## aminated monoclinic HfO2(001), with 3.8 bridging NH2 and 3.8 bridging OH per nm², surface N atom (bonded to 2 H, and to C of the adsorbate; donating an H bond to O; 1.7 Å above the adsorbate-free surface's top heavy atom) beside reacted CoCp(CO)2 (turned into C7H7CoNO2 (with NH2 from the slab, on Hf)), coverage 0.95 per nm²
HSE06 ΔSCF on r2SCAN+rVV10 geometries results
remark: its lab check passed, but had no case like this; the surface is metastable, as it has a lower form; other products may be lower; less sure, as electrons probably drifted into a level that the hole pulls down
N 1s binding energy (referenced to the vacuum level of the adsorbate-free surface, calibrated to one measured line): 404.40 eV

## a regular C-C bond with added Cl near the interface of SiO2 on the polar faces of 4H-SiC (model 4), 1.1 Å into the 4H-SiC from interface 1, the Si face, (0001), of 4H-SiC against SiO2
TASK results
remark: one site in one model; a metastable level in HSE06; the passivant doesn't stay bonded at the defect; the defect moves or rebonds away from this site; the same calculation in HSE06 missed its lab check
Fermi level above the 4H-SiC VBM at which charge states +1 and 0 have equal formation energy: 1.10 eV

## rhombohedral GaInO₄Zn [R3m], Mn substitutional on Zn, ordered host, defect charge +1, spin moment 4 μB per defect, carrier scattering of phonons omitted, defect density 1E20/cm³, direction-averaged
PBEsol (partly with r2SCAN force constants) + T-matrix and Boltzmann transport results
remark: the same calculation in r2SCAN missed its lab check on dopants that give free carriers; leaves out scattering by the defect's spin or reorientation; the real, disordered material conducts heat much less well
lattice thermal conductivity κL at 300 K in the mass-only approximation for defect scattering: 22.6 W m⁻¹ K⁻¹

## Ru(0001)-(2×2) with 0.25 ML of O in hcp sites, C atom (in a molecule with no bond to the surface; bonded to 3 H and Si; C-Si 1.86 Å; one of 2 alike) of intact adsorbed SiMe3(OEt), θ = 0.99 nm⁻²
r2SCAN ΔSCF on r2SCAN+rVV10 geometries results
remark: not checked against measurements
initial-state part of the C 1s shift (relative to C bonded to 3 H and Si in gaseous SiMe3(OEt), after adding the adsorbate-free surface's work function): 1.14 eV

## trigonal Al₃Ni₂ [P-3m1], solute Cu atoms, Δμi ≤ 0 and vacancy E_f ≥ 0 as the only bounds on the rich limits, no limits from other compounds
PBEsol on r2SCAN geometries results
remark: the same calculation in r2SCAN missed its lab check
activation energy for Ni-vacancy-mediated diffusion at equilibrium under Ni-rich conditions, referenced to the most stable site: 5.33 eV
equilibrium Ea for Ni-vacancy-assisted diffusion from the ground-state site, Al-rich: 3.22 eV

## reaction Si3H8* → SiH3SiHSiH3* + H* on Si-terminated PtSi(011) (axes b < a < c) precovered with 3.8 CH2CHCH2 per nm², slab cell with a surface area of 1.58 nm²
harmonic transition-state theory on r2SCAN+rVV10//rev-vdW-DF2 results
remark: the same calculation in rev-vdW-DF2 missed its lab check on clean surfaces' barriers
log10(k1/s⁻¹), forward step, T = 200 °C: -1.2
log10(k1/s⁻¹), forward step, T = 300 °C: 0.9
log10(k1/s⁻¹), forward step, T = 400 °C: 2.4
300 °C reverse rate constant per site at unit coverages, log10(k/s⁻¹): -2.4
log10 of the reactive sticking coefficient at 300 °C, neglecting site blocking by the layer: -11.8

## amorphous In-Ga-Zn oxide (In:Ga:Zn = 1:4:1), Ga atom (bonded to 4 O; 3.96 Å from the defect) at interstitial H (charge -1; as a hydroxyl; nearest metals Ga at 2.3 Å, Ga at 2.5 Å, Ga at 2.5 Å, Ga at 2.9 Å and In at 3.3 Å)
r2SCAN results
remark: not checked against measurements; a learned potential made the glass; metals trap two of the electrons, and in HSE06 such forms are almost never as stable as charge +1; includes a lasting rearrangement of the glass; without the cell's charged background, about 0.2 eV higher per unit of positive charge; with the core hole its sign may differ
initial-state Ga 1s core-level shift (CLS) from the mean Ga binding energy in the defect-free film: 0.42 eV
initial-state Ga 1s core-level binding energy shift relative to the same atom in the defect-free structure: 0.18 eV

## tetragonal O₂Ru [P4₂/mnm], interstitial Cl (Clᵢ) diffusion, Cl on the O site with that O atom displaced, slowest direction, in the (001) plane
PBEsol + harmonic transition-state theory on rescaled r2SCAN geometries and vibrations results
remark: not checked against measurements; run without spin, though r2SCAN would give the crystal moments; one saddle of the network is mostly a move of host atoms, with an assumed prefactor; an unconverged hop may be higher; most of the impurity would be trapped at vacancies, so a measured diffusivity would be lower; reaching this path from the most stable site may cost more
log₁₀[D(100 °C)/(m² s⁻¹)]: -16.8
log₁₀[D(400 °C)/(m² s⁻¹)]: -12.8
log₁₀[D(800 °C)/(m² s⁻¹)]: -10.9
apparent activation energy of the diffusion coefficient at 400 °C: 0.67 eV
base-10 logarithm of the Arrhenius prefactor for diffusion in m²/s at 400 °C: -7.7

## a free-standing (110) film of 6 cation layers cut from tetragonal (P42/nmc) ZrO2, indexed on a 3.6 × 3.6 × 5.2 Å cell, with 3 H2O taken up on each face per 26 Å² cell
r2SCAN on r2SCAN+rVV10 geometries results
remark: the same calculation in r2SCAN+rVV10 missed its lab check; the bare film is only metastable
average adsorption energy E_ads per H₂O molecule, referenced to the clean slab (negative if favourable): -1.348 eV

## cubic Al₈As₇Sb [F-43m], Sn substitutional on Sb, chemically ordered alloy
DD-RSH-CAM results
remark: a lower state may be missing; this method missed its lab check on levels
zero-phonon line (ZPL) for electron capture at q = 0: 0.96 eV
relaxation energy E_rel (electron capture, initial charge 0): 0.29 eV
average vibrational quantum for electron capture by a centre of charge 0: 39 meV
Huang–Rhys factor (lower bound) for electron capture in the 0 charge state: 7.5
classical electron capture barrier ΔEb (initial charge 0): 0.37 eV
photoluminescence peak energy for radiative recombination of a conduction-band electron with the defect in charge state 0: 0.66 eV

## amorphous Ga-Zn oxide (Ga:Zn = 1:1), O atom (of a hydroxyl; neighbours Ga at 1.88 Å (which has 4 O), Zn at 2.00 Å (5 O); H at 0.966 Å; 0.97 Å from the defect) at interstitial H (charge +1; as a hydroxyl; nearest metals Ga at 2.4 Å, Zn at 2.4 Å, Ga at 3.0 Å, Zn at 3.1 Å and Zn at 3.5 Å)
r2SCAN ΔSCF results
remark: a learned potential made the glass; without the cell's charged background, about 0.2 eV higher per unit of positive charge
ΔEB(O 1s) with respect to the pristine-film O average: 1.96 eV

## β-phase Si₃N₄ (10-10) surface with areal densities of 4.5 NH₂/nm² and 4.5 NH/nm², band of the Si-N stretch of NH2 bonded to Si (2 modes per cell) at the reacting site before the step N-H* + SiMe3(NMe2) → N-SiMe3* + HNMe2, 1.3 nm² per periodic cell
PBEsol results
mean bond distance of the stretching bonds: 1.738 Å

## cubic AsGa [F-43m], O interstitial at the Ga core of the perfect 60° dislocation, Burgers vector 1/2⟨110⟩, line along ⟨110⟩, glide plane (111), core structure: glide set, with a 5/7 ring and a single period, one defect per 16.0 Å of line
HSE06 on r2SCAN geometries results
remark: not checked against measurements
equilibrium charge state q at the dislocation core for EF = E_VBM + Eg/2: 0.00 e
stable q (bulk site, EF − EV = Eg/2): 0.00 e
charge transition level ε(0/-2) in the bulk, relative to the VBM: 1.26 eV

## bare Rh(111) surface, band of the antisymmetric C-H stretch of CH3 bonded to two Rh (one mode per cell) at the reacting site after the step AlMe3 → AlMe2* + Me*, 1.0 nm² per periodic cell
PBEsol results
remark: not checked against measurements; the product may have lower forms
surface-normal component of the infrared intensity per cell: 0.1 km/mol

## SiO₂(101)-supported Zn_3 (α-cristobalite phase, 2.4 –OSiMe3 and 2.4 –OH per nm² of surface), putative global minimum, unreacted with the surface
PBEsol results
remark: the same calculation in r2SCAN+rVV10 missed its lab check; an atom lies within the surface
energy per atom above the bulk-metal reference: 1.33 eV
binding energy per atom relative to free atoms (positive = bound): 0.25 eV

## hydroxylated bixbyite In₂O₃ (111) surface at a bridging-OH density of 3.4 nm⁻², etch step *In + *OH + HCl(g) + H2O(g) → *In-Cl + H2O(g) + H2O(g) (HCl turning OH into H2O, with H2O as the proton's relay), A_cell = 1.78 nm²
r2SCAN+rVV10 results
remark: not checked against measurements; includes a rearrangement after desorption
energy change on desorption of both gaseous product molecules: 1.61 eV

## aq. H₂O₂ oxidation of GeF₃-SnH₃ (Ge-Sn bond, GeSn cluster model), explicit solvation by 3 extra waters, 1 molar etchant, oxidation in more than one elementary step
ωB97M-V/SMD//B3LYP-D4 results
remark: this method missed its lab check; no saddle was found, so a constrained structure stands in for it
electronic energy of the first transition state (Ge-O bond formation) relative to the separated reactants: -22.4 kJ mol⁻¹

## a-InZnO (In:Zn = 1:5), In atom (bonded to 5 O; 3.21 Å from the defect) at interstitial H (charge -1; as H on metal; nearest metals Zn at 1.6 Å, Zn at 1.6 Å, Zn at 2.6 Å, Zn at 2.7 Å and Zn at 2.9 Å)
r2SCAN results
remark: such values missed their lab check, which had only other elements; a learned potential made the glass; the structure isn't a minimum in HSE06; usually not the lowest form at this charge; includes a lasting rearrangement of the glass
quadrupole coupling constant C_Q of ¹¹⁵In: -207 MHz
ηQ: 0.47

## bulk FeF3 [R-3c], etch reaction FeF3(s) + 3 Hhfac(g) → Fe(hfac)3(g) + 3 HF(g)
r2SCAN+rVV10 results
remark: another spin state is close in energy
overall reaction energy per atom removed: 1.32 eV

## Ni(CH₂CHCH₂) on Ni-terminated δ-Ni₂Si(100) (b < a < c setting) with 8.6 SiCl nm⁻² preadsorbed, slab cell with a surface area of 1.05 nm²
RPBE//rev-vdW-DF2 results
remark: the same calculation in rev-vdW-DF2 missed its lab check on clean surfaces; the layer rearranges into a lower form than its reference; it binds differently on the clean surface
change in adsorption energy relative to the clean surface (positive = weaker binding): 1.52 eV

## Sn impurity in the coherent twin boundary (Σ3 [1-10](111) symmetric tilt) of FCC Ir, solute in place of Ir, solute density per area 3.12 nm⁻²
r2SCAN results
min. Sn-Ir interatomic distance, d_min: 2.73 Å
net Bader charge of the Sn solute atom: 1.17 e
GB expansion along the plane normal, referenced to the clean GB: 0.09 Å

## amorphous In-Ga-Zn oxide (In:Ga:Zn = 1:1:4), Zn atom (bonded to 4 O at 1.94 to 2.02 Å) (the lower in coupling of 2 such), defect-free, quenched sample 6
r2SCAN with semicore states results
remark: such values missed their lab check; a learned potential made the glass; the sign means little, as η is near 1
⁶⁷Zn quadrupolar coupling constant C_Q: 12.4 MHz

## the aqueous cleavage of the Sn-O bond of Sn(OH)F2-OSn(OH)3 (a cluster model of SnO2) by HF, 3 further explicit waters, etchant at 1 mol/L, a path on which the metal first binds the new group
ωB97M-V/SMD//B3LYP-D4 results
remark: this method missed its lab check; includes the metal's uptake of water; the metal may hold too few waters; forms with a further bridge, which can be much lower, were left out
Eel(reactant complex) − Eel(separated reactants): -182.9 kJ mol⁻¹
electronic energy of the first transition state (Sn-F bond formation) relative to the separated reactants: -144.0 kJ mol⁻¹
reaction intermediate electronic energy (bond not yet cleaved, incoming non-water group coordinated to the metal, zero at infinitely separated reactants): -238.5 kJ mol⁻¹
electronic energy of the second saddle point (Sn-O breaking) relative to the separated-reactant asymptote: -174.0 kJ mol⁻¹
Eel(product complex) − Eel(separated reactants): -205.1 kJ mol⁻¹

## substitutional P on Si sites at the CoSi(001)/TiN(111) interface (B20 CoSi, N-terminated TiN), substitutional at the most loosely packed Si site, 1.15 nm² per solute, 6:15 supercell matching, rotation 0°, in-plane strain in TiN of 1.5% and -2.4%
r2SCAN results
remark: not checked against measurements; an idealized interface, with no sites tried inside the TiN; r2SCAN probably overstates its magnetism; may not be fully relaxed; the host has moments that may be an artifact; the interface was relaxed in a higher electronic state
energy of the segregated solute minus that of the solute on a substitutional site in bulk CoSi: -0.23 eV

## 4H-CSi, Cl-P pair (Cl_C–P_C), ground-state structure at each charge state q
r2SCAN results
remark: not checked against measurements
lowest principal value of the elastic dipole tensor for q = -1, EF = E_VBM (positive = expansive): 35.1 eV
second-largest principal value of the elastic dipole tensor Pij at q = -1 with the Fermi level at the valence band edge (positive sign for expansion): 36.7 eV
largest eigenvalue of the defect force-dipole tensor at charge -1, with the Fermi level at the valence band edge (positive when the defect expands the lattice): 43.6 eV

## Si(111) capped by a monolayer of H, one on each topmost Si, etch step (*Si)3SiBr + Br(g) → (*Si)2SiBr2 + *Si• (Br• breaking the Si-Si back bond), 1.15 nm² slab cell
HSE06-D3(BJ)//r2SCAN+rVV10 results
remark: this method missed its lab check on barriers; a barrierless path may exist; its electronic state is in doubt; semilocal DFT tends to lower or remove radicals' barriers; the etchant has already bound at the start; the saddle may be that of another motion; without the halogen atom's spin-orbit coupling
transition-state energy relative to the separated reactants: -0.18 eV

## SiO₂/GaN(1-100), Ga atom (bonded to 3 N at 1.85 to 1.88 Å; 2.4 Å from the defect's centre; 4.6 Å into the GaN from the interface) (the higher in binding energy of 2 such) at an N vacancy (charge +3; 3.4 Å into the GaN from the interface) in a stack
HSE06 ΔSCF results
remark: atoms' shifts narrowly missed their lab check; one small model of the interface
EB(Ga 2p, with defect) − EB(Ga 2p, same atom without defect): 2.10 eV

## Au_Si–H complex near the Si(001)/SiO₂ interface, 3.6 Å deep in Si, measured from interface 1
HSE06 results
remark: one site in one model; not checked against measurements
H binding energy at fixed charge state q = +1 (free-atom reference, positive = bound): 2.32 eV
H binding energy at fixed charge state q = 0 (free-atom reference, positive = bound): 2.49 eV
H binding energy at fixed charge state q = -1 (free-atom reference, positive = bound): 2.12 eV
H binding energy at fixed charge state q = -2 (free-atom reference, positive = bound): 2.21 eV
H binding energy with respect to the isolated atom, Fermi energy at the valence-band edge of Si (positive if binding is favourable): 2.43 eV
binding energy relative to an isolated H atom with the Fermi level at Si midgap (positive = bound): 2.40 eV

## Sn monomer at an A step (square microfacet) on Ag(111)
RPBE results
remark: the same calculation in r2SCAN+rVV10 missed its lab check on metal adatoms
adsorption energy of the adatom attached to the step from the lower terrace, free-atom reference (negative = bound): -3.011 eV

## pristine Cu(111), C atom (bonded to H, 2 C and Sc; one of 10 alike) of intact adsorbed ScCp3, θ = 1.14 nm⁻²
RPBE ΔSCF on r2SCAN+rVV10 geometries results
remark: not checked against measurements; partly dissociated, with a bond stretched by over 18%; a charge-transfer final state, so the main line may lie higher
core-level C 1s binding-energy shift (relative to C bonded to H, 2 C and Sc in gaseous ScCp3, after adding the adsorbate-free surface's work function): -0.11 eV

## unsupported (001) nanosheet comprising 6 cationic layers of m-ZrO₂ (P21/c), unpassivated slab, 2×1 in-plane supercell, 2 Sm in place of Zr and 1 missing O per 54 Å², dopants in the second cation plane
r2SCAN+rVV10 results
remark: this method missed its lab check; includes a lasting rearrangement of the host; the doped film is only metastable with the dopants in the middle; includes a rearrangement of a face with the dopants in the middle
Sm dopant segregation energy from the center of the film (negative favors segregation): -0.487 eV per Sm

## an O vacancy holding one H in amorphous In-Sn oxide (In:Sn = 5:1)
r2SCAN results
remark: a learned potential made the glass; not checked against measurements; the RPA puts such levels lower in energy; some of its traps are shallow in r2SCAN, and may ionise in a larger cell; leaves out sites that trap nothing; at some sites another trap is over 1 eV lower
spread (1σ) of the +1/-1 defect transition level over sites: 0.34 eV
σ[ε(+1/-1)] over sites, any downhill hops included for each charge state: 0.43 eV